Within DFT-PBEsol, Al(In) in chalcopyrite AgInSe2 in I-42d (1 in every 8 substituted) is found to have a ΔE_sub of -0.75 eV. Within DFT-HSE06, Sc(Pd)^{×} (next to 8 Pd and 4 Sc) in LaScPd6 in P4/mmm (32-site supercell) is found to have a mean density of states in a window of roughly ±0.4 eV centred on E_F of 0.175 states/eV per atom. Within DFT-PBEsol, CrFe4Ir4 in I4/mmm (remark: doubtful) is found to have a V/N of 12.4 Å^3/atom. A (11-20)-oriented surface of Ti2RhC in R-3m (thickness t = 4.4 Å) was studied in AM05, where its work function φ equals 3.25 eV. ordered In0.6Ga0.4P0.2As0.8 in Cm was studied in optPBE-vdW (remark: doubtful: it includes the strain energy of another functional's geometry), where its formation energy from the elements equals -0.25 eV/atom. NbS in P3m1 was studied in OFR2, where its mean density of states in a window of roughly ±0.4 eV centred on E_F equals 0.609 states/eV per atom. Within HISS, Y2O3 in C2/m is found to have an electron band mass of 0.77 mₑ. A film, in (100) orientation, of LaIrSn3 (thickness t ≈ 10 Å (ordered-cell indices), Al substitution at the outermost Sn sites) was studied in BLYP, where its mean density of states in a window of roughly ±0.2 eV centred on E_F equals 0.550 states/eV per atom. Within DFT-HSE06, Cs2CuAgO2 in Fmmm is found to have a ρ of 4.919 g cm⁻³, an average distance from each atom to its closest neighbor of 2.253 Å, a length of lattice vector a of 6.213 Å, a unit-cell edge length b of 13.80 Å, a cell length c of 14.78 Å and an average nearest-neighbor distance around Ag (CN = 2) of 2.074 Å. Within DFT-r2SCAN, a (010)-oriented surface of CaRhZn in Pnma (thickness t = 8.7 Å) is found to have a mean density of states in a window of roughly ±0.2 eV centred on E_F of 0.370 states/eV per atom. Within DFT-HSE06, P(N) (site 3 of 3) in Hf3Zr2TiN6 in P-3m1 (1 in every 24 substituted) (remark: doubtful: it includes the strain energy of another functional's geometry) is found to have a ΔE_sub of 2.69 eV. Within DFT-HSE06, the (110) surface of CoPtNi2 in P4mm (3.7 Å film) (remark: doubtful: it includes the strain energy of another functional's geometry) is found to have a surface energy of 1.75 J m-2. A (100)-oriented surface of AuAsO3 in C2/m (thickness t = 4.8 Å) was studied in DFT-PBEsol, where its ionization potential equals 6.37 eV. Within DFT-r2SCAN, NaAlSe2 in I-42d is found to have a formation energy from the elements of -1.23 eV/atom. Ru(Rh) in Fe5RhPt2 in I4/mmm (1 in every 4 substituted) was studied in DFT-r2SCAN, where its mean density of states in a window of roughly ±0.4 eV centred on E_F equals 0.844 states/eV per atom, its spin polarization near the Fermi level equals -48.26 %, its total spin moment m_s of the cell equals 64.96 μB and its maximum site-projected spin moment equals 3.041 μB. Within DFT-r2SCAN, Ir(Ge)^{×} in CuIrGeS4 in Imma (28-site supercell) (remark: doubtful: the moment doesn't fit the electron count, so bands are partly filled on this k-mesh) is found to have a total spin moment m_s of the cell of 0.659 μB and a maximum site-projected spin moment of 0.054 μB. Within DFT-r2SCAN, v(In)^{×} in In2Ga3AlAs6 in P2 (24-atom supercell, elemental reference states) is found to have a defect formation energy of 3.67 eV. Within SCAN+rVV10, ScNi2Pt2Au in Imm2 is found to have a mean density of states in a window of roughly ±0.4 eV centred on E_F of 0.719 states/eV per atom. Within HLE17, a neutral Pt-on-Ge antisite (site 2 of 3) in Ca2NbPt3Ge4 in P-4m2 (30-atom cell) is found to have a mean density of states in a window of roughly ±0.4 eV centred on E_F of 0.511 states/eV per atom. Within DFT-PBEsol, Bi substituting for Ge in Sc3GeS2 in P-3m1 (1 in 4) is found to have a ΔE_sub of 0.72 eV. Within HSEsol, the (001) surface of Ti4NiAl7 in Immm (18.0 Å film) is found to have a mean density of states in a window of roughly ±0.2 eV centred on E_F of 0.394 states/eV per atom. Within DFT-HSE06, a neutral Au-on-Zn antisite in LaYAuZn in F-43m (32-atom cell, from the pure elements) (remark: doubtful: it includes the strain energy of another functional's geometry) is found to have a defect formation energy of -1.06 eV. Within DFT-PBEsol, Co substituting for Fe in UFeAs2 in P4/nmm (12.5% Co) (remark: doubtful) is found to have a total spin moment m_s of the cell of 0.854 μB and a maximum site-projected spin moment of 0.629 μB. Ba3Ca in Fm-3m was studied in HISS, where its mean density of states in a window of roughly ±0.4 eV centred on E_F equals 1.269 states/eV per atom. Within DFT-HSE06, Cd(i)^{×} in ordered CdSe0.5Te0.5 in Cm (32-site supercell) is found to have a calculated max. energy gap near E_F of 0.669 eV and a calculated electronic gap between occupied and empty levels of 0.000 eV. Within WC, a (100)-oriented surface of Ti3Ga in Pmmn (thickness t = 4.6 Å) (remark: doubtful: it includes the strain energy of another functional's geometry) is found to have a surface energy of 2.11 J m-2. A (10-10)-oriented surface of C14 TaV2 (thickness t = 4.4 Å) was studied in DFT-HSE06, where its mean density of states in a window of roughly ±0.2 eV centred on E_F equals 0.744 states/eV per atom. A (11-20)-oriented surface of MgScCu2Ga2 in P-3m1 (thickness t = 10.6 Å) was studied in vdW-DF3-opt1, where its work function φ equals 4.32 eV. Within SevenNet-l3i5 (machine-learned potential), Ru(Co)^{×} (next to 8 Al, 4 Co and 2 Ru) in RuCoAl2 in Pmm2 (24-atom supercell, elemental reference states) is found to have a defect formation energy of 0.01 eV. Within DFT-PBEsol, Fe2PdNi6 in C2/m is found to have a bulk modulus K of 218 GPa. RhIn2 in Fm-3m was studied in DFT-PBEsol, where its V/N equals 20.7 Å^3/atom. Mn2Fe2Ni2Pd in Imm2 was studied in DFT-PBEsol (remark: doubtful), where its mean density of states in a window of roughly ±0.4 eV centred on E_F equals 1.290 states/eV per atom, its spin polarization near the Fermi level equals -13.53 %, its maximum site-projected spin moment equals 1.968 μB and its E_mix (ref. Mn2Fe2Pd3 and Mn2Fe2Ni3, both Imm2) equals 13.64 meV per atom.